First-principles data

TM gives monoclinic SiGe5 (P2_1/m) an average electron effective mass of 0.11 m_e.
r²SCAN gives Cu2As2O7 (C2/m) (-1.6% uniaxial strain along [001]) a longest Cu–X distance (X = first-shell neighbor) of 1.983 Å and a mean ε_trans of 0.551 %.
LDA gives LiS (P63/mmc) (+3% biaxial strain in the (0001) plane) a harmonic mean of the directional hole effective masses of 0.865 m_e.
SevenNet-l3i5 (machine-learned potential) gives tetragonal Ta8AlP3 (P422) a C44 of 89.80 GPa, a ν_H of 0.353, a longitudinal wave speed c_L in a polycrystal of 4.762 km/s, a polycrystalline shear wave velocity of 2.271 km/s and an elastic Debye temperature θ_D of 301.4 K.